DFT results

4H-SiC, silicon-titanium pair (Si<sub>C</sub>–Ti<sub>Si</sub>), 4H polytype, charge -1, spin 1/2, on the quasi-cubic site of C and the quasi-cubic site of Si, about Cs symmetry, nucleus: C with 4 Si at 1.87 to 1.89 Å, 3.99 Å from the atom with the most spin, mean of 2 alike
functional: HSE06 hybrid DFT
isotropic ¹³C hyperfine coupling a: 20.6 MHz
axial ¹³C hyperfine coupling b (A∥ = a + 2b): 1.04 MHz
net spin on the atom (in its Voronoi cell): 0.011 electrons
net s spin on the atom (in its PAW sphere): 0.003 electrons
net p spin on the atom (in its PAW sphere): 0.005 electrons

cubic C in Fd-3m, silver substitutional, charge -2, spin 1/2, about Cs symmetry, nucleus: C with 4 C at 1.49 to 1.56 Å, 1.49 Å from the atom with the most spin, mean of 3 alike
functional: PBEsol on HSE06 geometries
isotropic ¹³C hyperfine coupling a: -11.3 MHz
axial ¹³C hyperfine coupling b (A∥ = a + 2b): -0.69 MHz
net spin on the atom (in its Voronoi cell): 0.003 electrons